Relaxed structures from a DFT study of a free-standing 0.86 nm diameter [110] nanowire of RhSi (P213); 30 atoms per repeat

They can include metastable forms, forms that only their symmetry keeps from distorting, and reference structures, such as a clean host or a free molecule. Many lattices were held, and may come from another functional.

A wire (15 Rh and 15 Si atoms, spin-polarized), relaxed in r2SCAN:
30
Lattice="6.6266 0 0 0 19.2 0 0 -9.6 16.6277" pbc="T F F"
Si 5.563 4.792 4.578
Rh 3.371 5.826 4.604
Si 1.734 4.169 5.182
Rh 4.052 3.21 5.433
Rh 0.58 6.342 5.382
Si 4.988 7.377 5.437
Rh 1.67 2.347 6.669
Si 6.032 2.945 6.654
Si 2.684 6.557 6.703
Rh 5.046 5.415 6.88
Si 3.314 3.729 7.574
Si 0.027 7.174 7.551
Rh 0.995 4.867 7.66
Rh 4.364 7.988 7.73
Rh 4.142 1.6 7.762
Si 2.207 8.067 8.728
Rh 6.607 2.552 8.93
Si 2.182 1.536 9.006
Rh 3.272 5.674 8.964
Si 5.629 4.784 9.137
Rh 0.707 6.608 9.825
Si 1.584 4.232 9.902
Si 5.058 7.324 9.903
Rh 4.114 3.106 9.988
Rh 1.693 2.287 11.151
Si 6.124 3.094 11.282
Rh 4.88 5.387 11.298
Si 2.661 6.301 11.329
Si 3.151 3.871 12.096
Rh 0.971 4.84 12.077
